Computed values

At the DFT (PBE) level, Ag₂AlSbSr (#107) shows a D(E) averaged from about 0.2 eV below to about 0.2 eV above EF of 0.279 states/eV per atom. According to r2SCAN meta-GGA, Ag₃Al (100) (#59) (slab thickness = 6.9 Å) (remark: doubtful) has a D(E) averaged from about 0.2 eV below to about 0.2 eV above EF of 0.455 states/eV per atom.